harmonic transition-state theory on optB88-vdW//rev-vdW-DF2 run on reaction Ru(PhEt)(chd)* → Ru(cyclo[C(CH2CH2)CHCHCHCHCH])(chd)* + H* on Ru(10-15) precovered with 5.9 NH per nm², 1.69 nm² cell, PhEt: ethylbenzene, chd: 1,3-cyclohexadiene (remark: the same calculation in rev-vdW-DF2 missed its lab check on clean surfaces' barriers; the layer rearranges into a higher form than its reference, and a lower one may exist; the search may have missed a lower arrangement of the layer; may be too fast, as any rise to the separated fragments isn't counted) finished: log10 of the reactive uptake coefficient at 300 °C, excluding site blocking by the layer = 0.0
harmonic transition-state theory on rev-vdW-DF2 run on reaction Rh(C2H4)2(acac)* → Rh(C2H4)(acac)* + C2H4* on Rh(111) precovered with 11.4 Al per nm², 1.57 nm² cell, acac: acetylacetonate (remark: this method missed its lab check on clean surfaces' barriers; the layer has a lower arrangement that the search missed; the barrier may be far too high, as the path may not begin at the reactant's lowest pose; the surface itself rearranges; the search may have missed a lower arrangement of the layer; may be too fast, as any rise to the separated fragments isn't counted) finished: log10 of the reaction probability per gas-surface collision at 300 °C = 0.0
harmonic transition-state theory on r2SCAN+rVV10//rev-vdW-DF2 run on the reaction CH3CH2OH* → CH2CH2OH* + H* on Ir(111) precovered with 1.9 (Cp) per nm², 1.61 nm² cell (remark: the same calculation in rev-vdW-DF2 missed its lab check on clean surfaces' barriers; the layer has a lower arrangement that the search missed; any barrier to entering the layer is left out) finished: log10 of the reactive uptake coefficient at 300 °C, excluding site blocking by the layer = -3.0
harmonic transition-state theory on r2SCAN+rVV10//rev-vdW-DF2 run on dissociation of adsorbed (CH3)3CNH2 to adsorbed CH3C(CH2)(CH3)NH2 and H on Mo(110) with 2.3 preadsorbed acetylacetonate ligands per nm², 1.75 nm² cell, acac: acetylacetonate (remark: the same calculation in rev-vdW-DF2 missed its lab check on clean surfaces' barriers; the layer has a lower arrangement that the search missed; any barrier to entering the layer is left out; may be too fast, as any rise to the separated fragments isn't counted) finished: log10 of the reactive uptake coefficient at 300 °C, excluding site blocking by the layer = -2.0